DFT results

When Zn₃CdTe₄ (zinc cadmium telluride) (space group Amm2) is calculated with PBEsol+D3 (remark: without LO-TO splitting), the highest Γ-point phonon frequency is 205 cm^-1.